Calculated properties

At the RPBE//r2SCAN+rVV10 level, an inhibitor layer of CF3C2H4SH (bound by CF3C2H4SH → C3H4SF3* + ½ H2) on clean (100)-oriented TiN surface (simulation cell cross-section 1.78 nm²) (remark: r2SCAN+rVV10 missed its lab check on layers' densities and losses) shows a stepwise reaction energy per added molecule for a coverage increase from 0 to 0.6 molecules/nm² of -0.34 eV. According to optB88-vdW//r2SCAN+rVV10, the reaction O-H* + NiCp2 → O-Ni(C5H5)* + CpH (NiCp2 = bis(cyclopentadienyl)nickel) on SiOCH, modeled as methylated amorphous SiO$_{2}$ with 2.8 Si-CH$_{3}$ and 1.4 OH per nm² (simulation cell cross-section 1.45 nm²) (remark: r2SCAN+rVV10 missed its lab check on barriers; one patch of a glass that a learned potential made; the slab may have a lower form) has an activation energy E$_{a}$ referenced to the adsorbed state of 0.83 eV and a transition-state energy referenced to the reactants at infinite separation of 0.04 eV. At the transition-state theory on rev-vdW-DF2//r2SCAN+rVV10 level, the reaction Ru(EtCp)(dmpd) → RuC14H20* (in which its Ru-C bond parts; Ru(EtCp)(dmpd) = (2,4-dimethylpentadienyl)(ethylcyclopentadienyl)ruthenium) on amorphous MoO3 with 4.1 OH per nm² (a model of molybdenum's native oxide) (1.46 nm² cell, gas at 10 Pa) (remark: this method missed its lab check on sticking probabilities; a spin crossing wasn't calculated; an approximate top, which may be no true saddle; an electron probably moves on adsorption; its electronic state is in doubt; one patch of a glass that a learned potential made; the adsorbed molecule is an ion; the path was followed in a higher electronic state; the product can fall back, so it assumes a further step that takes 1 s; with estimated vibrations) shows a log10 of the site-normalized net reaction rate in s⁻¹ at 150 °C, with competing channels neglected of 0.3, a log10 of the site-normalized net reaction rate in s⁻¹ at 250 °C, with competing channels neglected of -1.9, a log10 of the site-normalized net reaction rate in s⁻¹ at 350 °C, with competing channels neglected of -3.9 and a log10 of the site-normalized net reaction rate in s⁻¹ at 450 °C, with competing channels neglected of -5.3. At the RPBE//r2SCAN+rVV10 level, the reaction C5H7O2* + H* → Hacac at a full inhibitor layer of acetylacetone (enol) (bound by Hacac + OH* → C5H7O2* + H2O; 2.5 per nm²) on disordered RuO2 layer on Ru(0001), with 3.8 OH per nm² (a model of ruthenium's native oxide) (1.57 nm² cell) (remark: r2SCAN+rVV10 missed its lab check on layers' densities and losses; its electronic state is in doubt; one patch of a glass that a learned potential made; other bonds change too) shows a reaction energy to the adsorbed products of 1.89 eV, an E$_{rxn}$, separated final state of 0.82 eV and a by-product desorption energy of -1.08 eV.